crystal; symmetry; functional; interband ε2 at 3 eV; interband ε2 at 5 eV
orthorhombic LaPtZn3; Cmcm; r2SCAN meta-GGA; 8.6; 6.8